First-principles data

Crystal  Symmetry  Functional  Result
HgP2  P-3m1  GW (G0W0@HSE06)  calculated least direct gap 0.94 eV; quasiparticle weight at valence top 0.78; quasiparticle weight at conduction bottom 0.79; calculated band gap with spin-orbit coupling 0.43 eV; calculated least direct gap with spin-orbit coupling 0.91 eV
monoclinic C$_{12}$H$_{10}$CuN$_{2}$O$_{6}$  Cc, monoclinic  r2SCAN+rVV10  calculated least direct gap 1.11 eV
Cr2(CN2)3  R-3c  DFT-HSE06  calculated least direct gap 3.07 eV
triclinic C$_{11}$H$_{18}$Cl$_{2}$N$_{4}$OZn  P$\bar{1}$, triclinic  DFT-HSE06  calculated least direct gap 5.56 eV; calculated band gap with spin-orbit coupling 5.56 eV
monoclinic LiGeVO$_{5}$  P2$_{1}$/m, monoclinic  DFT-HSE06  calculated least direct gap 4.16 eV; calculated band gap with spin-orbit coupling 3.86 eV
triclinic In$_{2}$(C$_{2}$O$_{4}$)(SeO$_{3}$)$_{2}$·4H$_{2}$O  P$\bar{1}$, triclinic  r2SCAN+rVV10  calculated least direct gap 4.15 eV
Sr2LaIrO6  R-3  DFT-HSE06  calculated least direct gap 1.47 eV
EuSbO2Cl  Cmcm  DFT-HSE06  calculated least direct gap 2.41 eV; calculated band gap with spin-orbit coupling 2.13 eV
C14H15BrO  P21  r2SCAN+rVV10  calculated least direct gap 3.23 eV
Rb2Re3Se6  C2/c  DFT-HSE06  calculated least direct gap 1.84 eV; calculated band gap with spin-orbit coupling 1.78 eV; calculated least direct gap with spin-orbit coupling 1.78 eV
AgPb2IrO6  R3  DFT-HSE06  calculated least direct gap 0.47 eV
ordered Rb₁.₅K₀.₅MgSn  Pm  DFT-HSE06  calculated least direct gap 0.76 eV; calculated band gap with spin-orbit coupling 0.45 eV; calculated least direct gap with spin-orbit coupling 0.75 eV